amorphous Si54Al28Ge18 oxide by r2SCAN+rVV10 (remark: a learned potential made the glass) => constant-volume specific heat (harmonic approximation, 100 K) 0.252 J/g·K, constant-volume specific heat (harmonic approximation, 150 K) 0.391 J/g·K, constant-volume specific heat (harmonic approximation, 200 K) 0.507 J/g·K, constant-volume specific heat (harmonic approximation, 250 K) 0.602 J/g·K, constant-volume specific heat (harmonic approximation, 300 K) 0.681 J/g·K, constant-volume specific heat (harmonic approximation, 400 K) 0.799 J/g·K
83.5Al2O3-16.5MgO glass (mol%) by r2SCAN+rVV10 (remark: a learned potential made the glass) => constant-volume specific heat (harmonic approximation, 500 K) 1.02 J/g·K, constant-volume specific heat (harmonic approximation, 600 K) 1.08 J/g·K
amorphous Ni44Au31B18P7 by r2SCAN (remark: a learned potential made the glass) => constant-volume specific heat (harmonic approximation, 500 K) 0.261 J/g·K, constant-volume specific heat (harmonic approximation, 600 K) 0.265 J/g·K
non-crystalline Fe68B18Zr14 by r2SCAN (remark: a learned potential made the glass) => constant-volume specific heat (harmonic approximation, 500 K) 0.449 J/g·K, constant-volume specific heat (harmonic approximation, 600 K) 0.456 J/g·K
amorphous Hf88Al12 oxynitride with 41% N by r2SCAN+rVV10 (remark: a learned potential made the glass) => constant-volume specific heat (harmonic approximation, 100 K) 0.112 J/g·K, constant-volume specific heat (harmonic approximation, 150 K) 0.164 J/g·K, constant-volume specific heat (harmonic approximation, 200 K) 0.206 J/g·K, constant-volume specific heat (harmonic approximation, 250 K) 0.238 J/g·K, constant-volume specific heat (harmonic approximation, 300 K) 0.263 J/g·K, constant-volume specific heat (harmonic approximation, 400 K) 0.294 J/g·K
Fe29Co28B26P17 glass by r2SCAN (remark: a learned potential made the glass) => constant-volume specific heat (harmonic approximation, 500 K) 0.564 J/g·K, constant-volume specific heat (harmonic approximation, 600 K) 0.577 J/g·K
amorphous Ge35As17Se48 by r2SCAN+rVV10 (remark: a learned potential made the glass) => constant-volume specific heat (harmonic approximation, 100 K) 0.222 J/g·K, constant-volume specific heat (harmonic approximation, 150 K) 0.269 J/g·K, constant-volume specific heat (harmonic approximation, 200 K) 0.291 J/g·K, constant-volume specific heat (harmonic approximation, 250 K) 0.303 J/g·K, constant-volume specific heat (harmonic approximation, 300 K) 0.310 J/g·K, constant-volume specific heat (harmonic approximation, 400 K) 0.318 J/g·K
Sb15Si14Se71 glass by r2SCAN+rVV10 (remark: a learned potential made the glass) => constant-volume specific heat (harmonic approximation, 100 K) 0.213 J/g·K, constant-volume specific heat (harmonic approximation, 150 K) 0.253 J/g·K, constant-volume specific heat (harmonic approximation, 200 K) 0.275 J/g·K, constant-volume specific heat (harmonic approximation, 250 K) 0.288 J/g·K, constant-volume specific heat (harmonic approximation, 300 K) 0.296 J/g·K, constant-volume specific heat (harmonic approximation, 400 K) 0.305 J/g·K
amorphous H40Si37B18C5 at 2.195 g/cm³ by r2SCAN+rVV10 (remark: a learned potential made the glass; the alloy has partly unmixed) => constant-volume specific heat (harmonic approximation, 100 K) 0.323 J/g·K, constant-volume specific heat (harmonic approximation, 150 K) 0.518 J/g·K, constant-volume specific heat (harmonic approximation, 200 K) 0.691 J/g·K, constant-volume specific heat (harmonic approximation, 250 K) 0.839 J/g·K, constant-volume specific heat (harmonic approximation, 300 K) 0.964 J/g·K, constant-volume specific heat (harmonic approximation, 400 K) 1.15 J/g·K
41.9Al2O3-52.9SiO2-5.1Y2O3 glass (mol%) by r2SCAN+rVV10 (remark: a learned potential made the glass) => constant-volume specific heat (harmonic approximation, 500 K) 0.929 J/g·K, constant-volume specific heat (harmonic approximation, 600 K) 0.982 J/g·K
40.8B2O3-25.4GeO2-25.4SiO2-8.5ZnO glass (mol%) by r2SCAN+rVV10 (remark: a learned potential made the glass; the cells have voids) => constant-volume specific heat (harmonic approximation, 500 K) 0.912 J/g·K, constant-volume specific heat (harmonic approximation, 600 K) 0.979 J/g·K
amorphous Hf56Al24Y20 oxynitride with 17% N by r2SCAN+rVV10 (remark: a learned potential made the glass) => constant-volume specific heat (harmonic approximation, 500 K) 0.388 J/g·K, constant-volume specific heat (harmonic approximation, 600 K) 0.402 J/g·K
amorphous Si74H26 at 2.272 g/cm³ by r2SCAN+rVV10 (remark: a learned potential made the glass) => constant-volume specific heat (harmonic approximation, 500 K) 0.969 J/g·K, constant-volume specific heat (harmonic approximation, 600 K) 1.01 J/g·K
amorphous Si79N11H10 at 2.283 g/cm³ by r2SCAN+rVV10 (remark: a learned potential made the glass) => constant-volume specific heat (harmonic approximation, 100 K) 0.285 J/g·K, constant-volume specific heat (harmonic approximation, 150 K) 0.455 J/g·K, constant-volume specific heat (harmonic approximation, 200 K) 0.588 J/g·K, constant-volume specific heat (harmonic approximation, 250 K) 0.685 J/g·K, constant-volume specific heat (harmonic approximation, 300 K) 0.755 J/g·K, constant-volume specific heat (harmonic approximation, 400 K) 0.846 J/g·K
Ge25Sb25Se50 glass by r2SCAN+rVV10 (remark: a learned potential made the glass) => constant-volume specific heat (harmonic approximation, 100 K) 0.207 J/g·K, constant-volume specific heat (harmonic approximation, 150 K) 0.242 J/g·K, constant-volume specific heat (harmonic approximation, 200 K) 0.258 J/g·K, constant-volume specific heat (harmonic approximation, 250 K) 0.266 J/g·K, constant-volume specific heat (harmonic approximation, 300 K) 0.271 J/g·K, constant-volume specific heat (harmonic approximation, 400 K) 0.276 J/g·K
18.3Ta2O5-36.7TiO2-20.1SiO2-24.9TeO2 glass (mol%) by r2SCAN+rVV10 (remark: a learned potential made the glass) => constant-volume specific heat (harmonic approximation, 100 K) 0.171 J/g·K, constant-volume specific heat (harmonic approximation, 150 K) 0.255 J/g·K, constant-volume specific heat (harmonic approximation, 200 K) 0.322 J/g·K, constant-volume specific heat (harmonic approximation, 250 K) 0.373 J/g·K, constant-volume specific heat (harmonic approximation, 300 K) 0.412 J/g·K, constant-volume specific heat (harmonic approximation, 400 K) 0.465 J/g·K
Ge38In10Se52 glass by r2SCAN+rVV10 (remark: a learned potential made the glass) => constant-volume specific heat (harmonic approximation, 100 K) 0.223 J/g·K, constant-volume specific heat (harmonic approximation, 150 K) 0.264 J/g·K, constant-volume specific heat (harmonic approximation, 200 K) 0.282 J/g·K, constant-volume specific heat (harmonic approximation, 250 K) 0.292 J/g·K, constant-volume specific heat (harmonic approximation, 300 K) 0.298 J/g·K, constant-volume specific heat (harmonic approximation, 400 K) 0.303 J/g·K
amorphous Ge43Si20Se37 by r2SCAN+rVV10 (remark: a learned potential made the glass) => constant-volume specific heat (harmonic approximation, 100 K) 0.224 J/g·K, constant-volume specific heat (harmonic approximation, 150 K) 0.281 J/g·K, constant-volume specific heat (harmonic approximation, 200 K) 0.314 J/g·K, constant-volume specific heat (harmonic approximation, 250 K) 0.333 J/g·K, constant-volume specific heat (harmonic approximation, 300 K) 0.345 J/g·K, constant-volume specific heat (harmonic approximation, 400 K) 0.358 J/g·K
Sb40S36Te24 glass by r2SCAN+rVV10 (remark: a learned potential made the glass) => constant-volume specific heat (harmonic approximation, 100 K) 0.197 J/g·K, constant-volume specific heat (harmonic approximation, 150 K) 0.230 J/g·K, constant-volume specific heat (harmonic approximation, 200 K) 0.247 J/g·K, constant-volume specific heat (harmonic approximation, 250 K) 0.256 J/g·K, constant-volume specific heat (harmonic approximation, 300 K) 0.261 J/g·K, constant-volume specific heat (harmonic approximation, 400 K) 0.267 J/g·K
Ge50Te50 glass by r2SCAN+rVV10 (remark: a learned potential made the glass) => constant-volume specific heat (harmonic approximation, 500 K) 0.246 J/g·K, constant-volume specific heat (harmonic approximation, 600 K) 0.247 J/g·K
41.4ZrO2-14.9La2O3-29.9SiO2-13.8HfO2 glass (mol%) by r2SCAN+rVV10 (remark: a learned potential made the glass) => constant-volume specific heat (harmonic approximation, 500 K) 0.491 J/g·K, constant-volume specific heat (harmonic approximation, 600 K) 0.510 J/g·K
amorphous Si83Zr17 oxide by r2SCAN+rVV10 (remark: a learned potential made the glass) => constant-volume specific heat (harmonic approximation, 100 K) 0.241 J/g·K, constant-volume specific heat (harmonic approximation, 150 K) 0.374 J/g·K, constant-volume specific heat (harmonic approximation, 200 K) 0.485 J/g·K, constant-volume specific heat (harmonic approximation, 250 K) 0.577 J/g·K, constant-volume specific heat (harmonic approximation, 300 K) 0.653 J/g·K, constant-volume specific heat (harmonic approximation, 400 K) 0.767 J/g·K
57.8HfO2-35.3ZrO2-7Al2O3 glass (mol%) by r2SCAN+rVV10 (remark: a learned potential made the glass) => constant-volume specific heat (harmonic approximation, 100 K) 0.133 J/g·K, constant-volume specific heat (harmonic approximation, 150 K) 0.205 J/g·K, constant-volume specific heat (harmonic approximation, 200 K) 0.263 J/g·K, constant-volume specific heat (harmonic approximation, 250 K) 0.307 J/g·K, constant-volume specific heat (harmonic approximation, 300 K) 0.339 J/g·K, constant-volume specific heat (harmonic approximation, 400 K) 0.380 J/g·K
83HfO2-17WO3 glass (mol%) by r2SCAN+rVV10 (remark: a learned potential made the glass) => constant-volume specific heat (harmonic approximation, 500 K) 0.327 J/g·K, constant-volume specific heat (harmonic approximation, 600 K) 0.339 J/g·K
amorphous Al79Nb21 oxide by r2SCAN+rVV10 (remark: a learned potential made the glass) => constant-volume specific heat (harmonic approximation, 500 K) 0.836 J/g·K, constant-volume specific heat (harmonic approximation, 600 K) 0.877 J/g·K
Ge23Si5Te62Se10 glass by r2SCAN+rVV10 (remark: a learned potential made the glass) => constant-volume specific heat (harmonic approximation, 100 K) 0.180 J/g·K, constant-volume specific heat (harmonic approximation, 150 K) 0.205 J/g·K, constant-volume specific heat (harmonic approximation, 200 K) 0.217 J/g·K, constant-volume specific heat (harmonic approximation, 250 K) 0.224 J/g·K, constant-volume specific heat (harmonic approximation, 300 K) 0.228 J/g·K, constant-volume specific heat (harmonic approximation, 400 K) 0.232 J/g·K
Ge39Si11S50 glass by r2SCAN+rVV10 (remark: a learned potential made the glass) => constant-volume specific heat (harmonic approximation, 500 K) 0.501 J/g·K, constant-volume specific heat (harmonic approximation, 600 K) 0.508 J/g·K
67.1SiO2-9.2P2O5-17.3TiO2-6.4B2O3 glass (mol%) by r2SCAN+rVV10 (remark: a learned potential made the glass; the cells have voids) => constant-volume specific heat (harmonic approximation, 100 K) 0.272 J/g·K, constant-volume specific heat (harmonic approximation, 150 K) 0.418 J/g·K, constant-volume specific heat (harmonic approximation, 200 K) 0.540 J/g·K, constant-volume specific heat (harmonic approximation, 250 K) 0.642 J/g·K, constant-volume specific heat (harmonic approximation, 300 K) 0.729 J/g·K, constant-volume specific heat (harmonic approximation, 400 K) 0.861 J/g·K
C70H30 glass (2.675 g/cm3) by r2SCAN+rVV10 (remark: a learned potential made the glass; the glass is under strong stress) => constant-volume specific heat (harmonic approximation, 500 K) 1.40 J/g·K, constant-volume specific heat (harmonic approximation, 600 K) 1.64 J/g·K
Al0.6Si0.4O0.68N0.68 glass by r2SCAN+rVV10 (remark: a learned potential made the glass) => constant-volume specific heat (harmonic approximation, 500 K) 0.988 J/g·K, constant-volume specific heat (harmonic approximation, 600 K) 1.05 J/g·K
amorphous Si–Al–Mg–B–O–N (26.1 at.% Si, 6.4 at.% Al, 5.6 at.% Mg, 4.7 at.% B, 22.3 at.% O and 34.9 at.% N) by r2SCAN+rVV10 (remark: a learned potential made the glass) => constant-volume specific heat (harmonic approximation, 500 K) 1.00 J/g·K, constant-volume specific heat (harmonic approximation, 600 K) 1.07 J/g·K
amorphous Ge50Si8Se42 by r2SCAN+rVV10 (remark: a learned potential made the glass) => constant-volume specific heat (harmonic approximation, 500 K) 0.339 J/g·K, constant-volume specific heat (harmonic approximation, 600 K) 0.342 J/g·K